Simulation summary

Compound, Symmetry, Case, measured, Theory, Remark, Result
I3Li2Tl, "P-4m2, tetragonal", "neutral I self-interstitial, 48-atom cell, from the pure elements", -, HSE06 hybrid DFT, doubtful: it includes the strain energy of another functional's geometry, formation energy 1.2 eV
Cu2FeSnS4, I-42m, -, band gap = 1.5 eV, HSE06 hybrid DFT, not the ground state; doubtful, calculated band gap 0.8 eV